DFT results

formula & space group & theory & remark & result \\
\hline
SrAuZn & C2/m & r2SCAN & - & ε$_1$ at 633 nm -3.1; ε$_2$ at 633 nm 15 \\
C$_{22}$H$_{28}$F$_2$O$_9$ & C2 & r²SCAN+rVV10 & - & K/G 2.53; longitudinal sound velocity 3.88 km s⁻¹; shear sound velocity 1.97 km s⁻¹; average sound velocity 2.21 km s⁻¹; Debye temperature (Θ$_D$) 318 K; minimum lattice thermal conductivity κ$_{min}$ 1.0 W/(m K) \\
Y6Pt2Te3Se & C2/m & r²SCAN+rVV10 & - & ε$_1$ at 633 nm 6.9; ε$_2$ at 633 nm 4.0 \\
Sc$_5$AuZn$_4$ & P4/mmm & r2SCAN & metallic, and in good metals electrons carry most of the heat & K/G 1.73; longitudinal sound velocity 5.05 km s⁻¹; shear sound velocity 2.89 km s⁻¹; average sound velocity 3.21 km s⁻¹; Debye temperature (Θ$_D$) 360 K; minimum lattice thermal conductivity κ$_{min}$ 0.86 W/(m K) \\
WNiRh & Imm2 & r2SCAN & - & V$_{zz}$ at the W nucleus -1.07 ×10²¹ V/m²; η$_Q$(W) 0.38; V$_{zz}$ at the Ni nucleus 1.52 ×10²¹ V/m²; η$_Q$(Ni) 0.24; absolute value of the nuclear quadrupole coupling constant of nickel 5.95 MHz; highest ν$_{NQR}$(Ni) 3.01 MHz \\
HfRu$_2$IrB & P4/mmm & r2SCAN & - & ρλ along the worst axis 21.9 ×10⁻¹⁶ Ω m² \\
Cu$_3$Cr$_2$O$_8$ & P-1 & r²SCAN+U & - & hull distance 57 meV/atom; ρ 4.58 g/cc \\
Tl$_3$U$_2$TiSe$_6$ & C2/m & r²SCAN+rVV10 & - & net magnetization 0.58 Bohr magnetons per atom \\
LaInIrO$_6$ & P-31c & r2SCAN & - & avg. Bader charge (La) 2.29 e; avg. Bader charge (In) 1.97 e; avg. Bader charge (Ir) 2.31 e; avg. Bader charge (O) -1.09 e \\
Pd$_6$AlSb$_2$ & P-62m & r2SCAN & - & average QTAIM atomic volume of Pd 17.7 Å³; average QTAIM atomic volume of Al 5.8 Å³; average QTAIM atomic volume of Sb 18.0 Å³ \\
Ni$_3$GeSe$_2$S$_2$ & C2 & HSE06 & - & computed band gap E$_g$ 0.86 eV \\
orthorhombic AgBr5K2Mn & Cmc21 & HSE06 & - & maximum absolute site-projected moment within Mn spheres 4.49 μB \\